r²SCAN+rVV10 gives strontium hexaboride in Pm-3m a computed energy of the lowest unoccupied state relative to the highest occupied state of 0.000 eV.
HSE06 gives Be-site Al in NaBeSb in P63/mmc (-1.6% (0001) epitaxial strain, dopant fraction 1/8) a computed energy of the lowest unoccupied state relative to the highest occupied state of 0.000 eV.
PBE predicts that S-site N in stannite copper cadmium tin sulfide (substitution level 1/16) has a computed energy of the lowest unoccupied state relative to the highest occupied state of 0.000 eV and a computed maximum gap around the Fermi energy of 0.234 eV. In the lab, undoped Cu2CdSnS4 (stannite, I-42m) shows a band gap of 1.29 eV (direct).
PBE+D3(BJ) predicts that the neutral As self-interstitial in ordered Ga0.8Al0.2As in Cm (30 atoms/cell) has a computed energy of the lowest unoccupied state relative to the highest occupied state of 0.000 eV.